{"compound": "perovskite HoScO3", "method": "r²SCAN", "ε∞": 4.35, "lowest optical phonon frequency at Γ [cm^-1]": 78, "maximum phonon frequency ω_max at Γ (with NAC) [cm^-1]": 705, "average frequency of the IR-active modes [cm^-1]": 158}
{"compound": "KGeBr3", "space_group": "R3c", "method": "r²SCAN", "ε∞": 4.21}
{"compound": "K7Na3Cl10", "space_group": "R-3m", "method": "r²SCAN", "ε∞": 2.31, "lowest optic-mode frequency ω_opt,min [cm^-1]": 26, "maximum phonon frequency ω_max at Γ (with NAC) [cm^-1]": 226, "vibrational frequency of sodium moving in phase with its own copies [cm^-1]": 139}
{"compound": "NaLaTi2O6", "space_group": "R32", "method": "r²SCAN", "ε∞": 5.87, "lowest optic-mode frequency ω_opt,min [cm^-1]": -86, "maximum phonon frequency ω_max at Γ (with NAC) [cm^-1]": 831}
{"compound": "Ca(SCN)2", "space_group": "C2/m", "method": "r²SCAN", "ε∞": 3.41, "lowest optical phonon frequency at Γ [cm^-1]": 53, "maximum phonon frequency ω_max at Γ (with NAC) [cm^-1]": 2143}
{"compound": "Li2TiP2", "space_group": "I-42d", "method": "r²SCAN", "ε∞": 10.09}
{"compound": "A-La2O3", "method": "r²SCAN", "ε∞": 4.45, "lowest optic-mode frequency ω_opt,min [cm^-1]": 102, "maximum vibrational wavenumber [cm^-1]": 558, "lab value": "electronic permittivity = 4 (from refractive index squared)"}
{"compound": "BiGaSe3", "space_group": "C2/m", "method": "r²SCAN", "ε∞": 11.22}
{"compound": "Rb3Ca2Cl7", "space_group": "I4/mmm", "method": "r²SCAN", "ε∞": 2.45}
{"compound": "Tl2CuIn3S6", "space_group": "R3m", "method": "r²SCAN", "ε∞": 9.72, "lowest optic-mode frequency ω_opt,min [cm^-1]": 18, "maximum phonon frequency ω_max at Γ (with NAC) [cm^-1]": 364, "greatest of the three principal refractive indices": 3.25, "mean Born effective charge Z* of indium [e]": 3.89}
{"compound": "BaSiN2", "space_group": "I-42d", "method": "r²SCAN", "ε∞": 5.60, "lowest optical phonon frequency at Γ [cm^-1]": 83, "maximum phonon frequency ω_max at Γ (with NAC) [cm^-1]": 1011, "average frequency of the IR-active modes [cm^-1]": 121}
{"compound": "NaAlF4", "space_group": "C2", "method": "r²SCAN", "ε∞": 1.72, "lowest optic-mode frequency ω_opt,min [cm^-1]": 69, "maximum phonon frequency ω_max at Γ (with NAC) [cm^-1]": 783, "inverse effective dielectric constant (1/ε∞ − 1/ε_0)": 0.390}